According to Boltzmann equation in PET-MAD, on a structure that the potential relaxed and DFT didn't, WFeSi [F-43m] (temperature: 300) has a mean LTC at room temperature (phonon Boltzmann equation, machine-learned force field) of 30.30 W/mK, a highest principal lattice thermal conductivity at room temperature from the Peierls–Boltzmann equation with a machine-learned force field of 30.30 W/mK, a lowest directional lattice thermal conductivity at room temperature from the Boltzmann transport equation with a machine-learning interatomic potential of 30.3 W/mK, a ratio of largest to smallest principal lattice thermal conductivity at room temperature from the phonon Boltzmann equation with a machine-learnt potential of 1.00, a mean phonon thermal conductivity κ_ph at room temperature for isotopically pure material (Boltzmann transport, machine-learned force field) of 30.98 W/mK and a mean relative phonon linewidth at room temperature (BTE, machine-learning potential) of 0.7 %. According to r2SCAN, ZrOF2·6H2O [P2/m] has a ρ of 2.00 g/cm^3, an energy relative to competing phases of 30 meV/atom and a cohesive energy E_c of 4.06 eV/atom. According to r2SCAN with spin-orbit coupling, Ge3TeI2Br2 [C2] has a valence-band-edge valley splitting calculated with r²SCAN of 5 meV. According to r2SCAN, LaI3 [P6_3/m] has a r2SCAN-calculated ε_inf of 5.19. At the HSE06 level, NbPSe [Immm] shows a magnetic moment of 0.00 μ_B/atom. At the r2SCAN+rVV10 level, In3SbTe [I4_1md] (spin polarisation off) shows an atomic volume of 36.3 Å^3/atom. According to r2SCAN, Al2SnTe4 [R-3m] (element: Te) has an avg. screening shift (Te 3d5/2) of 0.85 eV. According to r2SCAN, CsPt4Si4 [I422] has an energy width of the hyperbolic regime of 0.00 eV, a C* (CIE L*C*h) of 6, a CIELAB L* of 71, a color coordinate a* of 0.00, a CIELAB yellow-blue coordinate b* of -6 and a smallest eigenvalue of the plasma frequency tensor of 2.62 eV. At the optB86b-vdW level, Ca4Bi2Te3Br2 [P-3m1] shows a ρ of 5.02 g/cm^3 and an energy relative to competing phases of 38 meV/atom. At the r2SCAN, averaged at 300 K level, Zn2GaO2(BO3) [Pbam] shows an avg. m_h* of 1.64 m_e. According to PBE with independent particles and HSE06's gap, at 589 nm, AgLaOTe [P4/nmm] (gap: HSE06, wavelength: 589, thickness: 500) has a refractive index at 589 nm of 3.09 and a birefringence at 589 nm of 0.020. According to HSE06, Rb2(Cl3)(ClO4) [I-42m] has an ε_∞ of 2.32, a minimum optical phonon frequency at q = 0 of -25 cm-1 and a highest zone-centre vibrational frequency including the LO shift of 1168 cm-1. At the r2SCAN level, ZrSn(BO3)2 [R-3] shows a formation energy of -2.62 eV/atom. According to r2SCAN+rVV10, C15 CaIr2 [Fd-3m] has an atomic volume of 17.6 Å^3/atom. According to r2SCAN, RaSr3 [Pm-3m] has a ρ of 3.33 g/cm^3 and a density of states at the Fermi energy of 1.03 per eV per atom. At the r2SCAN level, Nb9S [Amm2] shows a magnetic moment of 0.00 μ_B/atom. According to phonons alone in PBEsol, at 300 K, with spin-orbit coupling, Pd2CuZn [Fm-3m] has a resistivity due to phonon scattering at room temperature, calculated with spin-orbit interaction of 2.67 uOhm cm and an electron mean free path at room temperature including spin-orbit coupling of 59.8 nm. According to r2SCAN, Zn3S4 [C2/c] has a formation energy of -0.74 eV/atom. At the a calculation of effective masses (r2SCAN on HSE06's structure, without spin-orbit coupling) level, Cu2SiSe3 [Cc] shows a depth of the highest opposite-spin valence state below the valence band maximum of 0.00 eV and a r2SCAN mean effective mass m* of the heavier carrier type of 0.73 m_e. According to r2SCAN+rVV10, Pb(SCN)2 [C2/c] has a ρ of 4.18 g/cm^3, an energy relative to competing phases of 250 meV/atom and a cohesive energy E_c of 4.85 eV/atom. As measured, it has a density of 3.82 g/cm³ (298 K). At the r2SCAN+rVV10 level, CsAuCl3 [I4/mcm] (spin polarisation off) shows a formation energy of -1.31 eV/atom. At the a learned potential, harmonic, on a structure that the potential relaxed and DFT didn't level, KNa3Ca4B4O12 [P1] shows a frequency of the softest zone-centre optic mode with a machine-learning interatomic potential (negative when imaginary) of 52 cm-1, a MLIP highest zone-center phonon frequency without the non-analytical correction of 1320 cm-1, a phonon ω_min over cell-doubling q (ML potential, < 0 if imaginary) of 34 cm-1, a MLIP minimum phonon frequency ω_min (negative if imaginary, otherwise 0) of 0 cm-1, a highest phonon wavenumber calculated with a machine-learning force field of 1390 cm-1 and an average vibrational frequency calculated with a machine-learned force field of 453 cm-1. At the r2SCAN level, Sc2Sn7 [Pmmn] shows an atomic volume of 25.2 Å^3/atom. At the r2SCAN+rVV10 level, Cs2Zn2AsP [P-6m2] shows an atomic volume of 28.9 Å^3/atom.